Q: What does SevenNet-0 (machine-learned potential) give for CsKBi₂O₄ [C2]?
A: The frequency of the lowest Γ-point optical mode (negative values denote imaginary frequencies) is -35.45 cm-1.

Q: What does DD-RSH-CAM give for Ga₂AlAs₃ [I4̄m2] (-1% biaxial strain in the (001) plane) (remark: doubtful: the k-mesh, or the interpolation on it, may be too coarse)?
A: The calculated Eg is 1.84 eV.

Q: What does PET-OMAD-S (machine-learned potential) give for MgInAlSeS3 [P1]?
A: The average volume per atom is 24.2 Å³/atom.

Task: estimate the HSE06 hybrid DFT result for MgCd3S4 [P-43m].
Answer: calculated Eg 2.67 eV

Q: What does SevenNet-0 (machine-learned potential) give for VIrNi [P6₃/mmc]?
A: The bulk modulus B0 is 212 GPa.

Task: estimate the BEEF-vdW result for CaZnGa₂Al [I4̄m2] (+3% biaxial strain in the (001) plane).
Answer: average volume per atom 20.9 Å³/atom

Task: estimate the PET-OMAD-S (machine-learned potential) result for Hg4CdS5 [I-4m2].
Answer: Hill shear modulus 14.57 GPa, VRH Young's modulus 40.38 GPa, c11 84.25 GPa, c12 38.79 GPa, c13 54.13 GPa and c33 68.12 GPa

Task: estimate the r2SCAN meta-GGA result for CsRbSc2O4 [P-6m2] (remark: without LO-TO splitting).
Answer: highest-frequency Γ mode without LO–TO splitting 584 cm-1